Q: What does optB88-vdW//rev-vdW-DF2 give for the reaction Ti(N(CH3)2)3Cp(g) + 5/2 SiH2Cl2(g) → TiSi2(s) + CpH(g) + 3 CH3NCH2(g) + 1/2 SiCl2(g) + 3/2 H2(g) + 4 HCl(g) (remark: this method missed its lab check, putting depositions too far uphill)?
A: The electronic reaction energy is 8.37 eV, the reaction free energy with each gas at 1 bar (200 °C) is 3.43 eV, the reaction free energy with each gas at 1 bar (300 °C) is 2.52 eV and the reaction free energy with each gas at 1 bar (400 °C) is 1.62 eV.

Q: What does RPBE//rev-vdW-DF2 give for the reaction Pt(CH3)3Cp(g) + 5 chd(g) → Pt(s) + 5 C6H6(g) + CpH(g) + 3 H2(g) + 3 CH4(g) (chd: 1,3-cyclohexadiene) (remark: this method missed its lab check, putting depositions too far uphill)?
A: The electronic reaction energy is -4.89 eV, the reaction free energy with each gas at 1 bar (200 °C) is -8.95 eV, the reaction free energy with each gas at 1 bar (300 °C) is -9.64 eV and the reaction free energy with each gas at 1 bar (400 °C) is -10.33 eV.

Task: estimate the optB88-vdW//rev-vdW-DF2 result for the reaction Ru(dmbd)(CO)3(g) + 17/3 O3(g) → Ru(s) + 6 CO2(g) + 3 CO(g) + 5 H2O(g) (dmbd: 2,3-dimethylbutadiene) (remark: this method missed its lab check, putting depositions too far uphill).
Answer: electronic reaction energy -40.01 eV, reaction free energy with each gas at 1 bar (200 °C) -44.85 eV, reaction free energy with each gas at 1 bar (300 °C) -45.87 eV and reaction free energy with each gas at 1 bar (400 °C) -46.87 eV

Q: What does r2SCAN+rVV10//rev-vdW-DF2 give for the reaction Ni(iPr-amd)2(g) + 6 SiH2I2(g) → NiSi2(s) + 2 CH3CH(CH3)NC(CH3)NC(CH3)CH3(g) + 4 SiHI3(g) + 5 H2(g) (iPr-amd: N,N'-diisopropylacetamidinate) (remark: this method missed its lab check, putting depositions too far uphill)?
A: The electronic reaction energy is -0.36 eV, the reaction free energy with each gas at 1 bar (200 °C) is -3.19 eV, the reaction free energy with each gas at 1 bar (300 °C) is -3.68 eV and the reaction free energy with each gas at 1 bar (400 °C) is -4.19 eV.